Computed values

According to PBEsol, ordered VGe0.5Sn0.5 (P3m1, no. 156) has a mean carrier speed at the Fermi energy of 2.863 10⁵ m/s. According to PBEsol, rock salt HfN (remark: doubtful) has a mean carrier speed at the Fermi energy of 10.99 10⁵ m/s. At the PBE+rVV10L level, CoSe (P63/mmc, no. 194) (uniaxially strained by +1.5% along [0001]) (remark: doubtful) shows a mean carrier speed at the Fermi energy of 3.099 10⁵ m/s. According to PBEsol, Ag3Co (Pmm2, no. 25) (uniaxially strained by -3% along [100]) (remark: doubtful) has a mean carrier speed at the Fermi energy of 2.811 10⁵ m/s. At the PBE level, BInNSb (P3m1, no. 156) (remark: doubtful) shows a mean carrier speed at the Fermi energy of 3.800 10⁵ m/s. At the PBEsol+D3(BJ) level, Sn (Pm-3m) shows a mean carrier speed at the Fermi energy of 13.55 10⁵ m/s, an arithmetic mean of the Voigt and Reuss shear moduli of 17.26 GPa, a polycrystalline Young's modulus (Hill) of 47.33 GPa, an elastic constant C11 of 157.8 GPa, an elastic constant C12 of 13.09 GPa and an elastic constant C44 of 2.50 GPa. As measured, Sn (I41/amd) has a shear modulus of 20 GPa and a Young's modulus of 53.94 GPa (polycrystal, 298 K). At the PBEsol level, hcp Cd (P63/mmc, no. 194) (remark: doubtful) shows a mean carrier speed at the Fermi energy of 14.18 10⁵ m/s. According to vdW-DF-cx, VMn (Pm-3m) has a mean carrier speed at the Fermi energy of 5.120 10⁵ m/s, an arithmetic mean of the Voigt and Reuss shear moduli of 137.9 GPa, a polycrystalline Young's modulus (Hill) of 355.1 GPa, an elastic constant C11 of 551.9 GPa, an elastic constant C12 of 142.5 GPa and an elastic constant C44 of 105.3 GPa.